Computed values

| Compound | Space group | Functional | Result | expt. |
|---|---|---|---|---|
| double perovskite La$_2$NiIrO$_6$ | - | r2SCAN+U | formation energy -2.49 eV per atom | - |
| MgB$_4$ | Pnma | r²SCAN | density 2.53 g/cm³; energy above competing phases -5 meV/atom; cohesive energy 5.45 eV/atom | density 2.495 g/cm³ (pycnometry) |